amorphous SiO₂ film surface with an areal OH density of 4.1/nm², reaction [C4H12NSi]* + Mo(CO)6 → [C4H12NSi]Mo(CO)5* + CO at a full inhibitor layer of bis(dimethylamino)dimethylsilane (bound by SiMe2(NMe2)2 + H* → SiC4H12N* + C2H7N; 2.1 per nm²), less one molecule per cell,, supercell area of 1.45 nm²
functional: r2SCAN+rVV10
remark: not checked against measurements; an unconfirmed saddle; one patch of a glass that a learned potential made; the reference layer relaxed to a lower form; the slab has a lower form
E_TS relative to the separated reactants: 1.15 eV
barrier height measured from the adsorbed state: 1.74 eV